Computed values

We ran DFT-PBEsol on WGe2 (I4/mmm) (under uniaxial strain of +1.5% in the [100] direction) and found that its calculated E_gap is 0.00 eV.
When MgZnO2 (R3m) (+2.4% isotropic strain within the (10-10) plane) is calculated with MS-B86bl, the calculated E_gap is 1.68 eV. Experiment gives Mg0.5Zn0.5O (alloy) a band gap of 4.5 eV (film, metastable solid solution).